Simulation summary

[PBEsol] SrCaYAgSe4 in P2/m: energy of formation = -1.59 eV/atom
[MACE-MPA-0 (machine-learned potential)] tetragonal BaPbO3: energy of formation = -1.85 eV/atom
[PBEsol] ordered CuGaTe1.5Se0.5 in C2: energy of formation = -0.28 eV/atom
[OFR2] SrLa2AlC in P4/mmm: energy of formation = -0.14 eV/atom
[AM05] LiYTe2 (lithium yttrium telluride) in I41/amd: energy of formation = -1.31 eV/atom
[LDA] ordered PbGe1.5Si1.5 in Pm: energy of formation = 0.23 eV/atom
[HSE06] Ni6Ga4AlIn in I4/mmm: energy of formation = -0.43 eV/atom
[SevenNet-l3i5 (machine-learned potential)] ordered WNbTe2.5Se1.5 in Pm (remark: doubtful: it includes the strain energy of another functional's geometry): energy of formation = -0.42 eV/atom